DFT results

| compound | space group | system | theory | remark | bulk modulus B_0 [GPa] | measured |
|---|---|---|---|---|---|---|
| Cr13CoIr2 | P4/mmm | at the lattice parameters of Fe13CoIr2 | MACE-MPA-0 (machine-learned potential) | - | 165 | - |
| KIrS2 | P-3m1 | - | DFT-PBEsol | - | 78 | - |
| Pb4Sn2SeTe5 | P3m1 | - | MACE-MPA-0 (machine-learned potential) | - | 36 | - |
| Pd7Au2 | P-31m | - | SevenNet-l3i5 (machine-learned potential) | - | 160 | - |
| PrNiGe | P6_3/mmc | - | PET-OMat-S (machine-learned potential) | doubtful: it relaxed to a cell whose proportions differ from the given one's by over 8% | 86 | - |
| Hf2W7 | P-3m1 | - | PET-OMat-S (machine-learned potential) | - | 235 | - |
| CrCoAl | I4mm | - | MACE-MPA-0 (machine-learned potential) | doubtful: it relaxed to a cell whose proportions differ from the given one's by over 8% | 136 | - |
| CO2 | Cmce | at 0.5 GPa | r²SCAN+D3(BJ) | - | 13 | CO2 (I, Pa-3) at ambient pressure: bulk modulus 6.1 GPa |